Computed values

[r2SCAN] Hf₂ZrNbO₈ (Cmmm): formation energy from the elements = -3.53 eV/atom
[SevenNet-0 (machine-learned potential)] Ta2WRu9 (P4/mmm): formation energy from the elements = -0.17 eV/atom
[PBE] Mg3CdF8 (C2/m): formation energy from the elements = -3.16 eV/atom
[PBEsol] InGaAlSb₃ (P3m1): formation energy from the elements = -0.08 eV/atom
[r2SCAN] NbMoSi₄ (Cmme): formation energy from the elements = -0.43 eV/atom
[PBE] Ru₃Te₅Se (Cm): formation energy from the elements = -0.21 eV/atom
[PET-OMAD-S (machine-learned potential)] InBSb₂ (P3m1): formation energy from the elements = 0.42 eV/atom
[MACE-MPA-0 (machine-learned potential)] GeAl₂HfO₆ (P4/mmm): formation energy from the elements = -2.50 eV/atom
[PBE] TiTaRu₂Si₄ (P2/m): formation energy from the elements = -0.51 eV/atom
[PBEsol] In₅Ga₂NAs₆ (R3m): formation energy from the elements = -0.10 eV/atom
[PBEsol] R-Nb₂O₅ (C2/m): formation energy from the elements = -2.76 eV/atom; vs experimental value: Nb2O5 (phase not stated): formation enthalpy = -462.96 kcal/mol (298 K)
[PBE] CuCo₂Ni₃ (C2/m) (remark: doubtful: it includes the strain energy of another functional's geometry): formation energy from the elements = 0.04 eV/atom
[LDA] HfWO5 (Pmc21) (remark: doubtful: it includes the strain energy of another functional's geometry): formation energy from the elements = -2.79 eV/atom
[PBEsol] ordered Ta₀.₇₅Nb₀.₂₅Si (Pmmm): formation energy from the elements = -0.11 eV/atom
[AM05] Mn₃PtNi₂Sb₃ (P3m1) (remark: doubtful: it includes the strain energy of another functional's geometry): formation energy from the elements = -0.16 eV/atom
[r2SCAN] NbSeTe (P6̄m2) (remark: doubtful: it includes the strain energy of another functional's geometry): formation energy from the elements = -0.73 eV/atom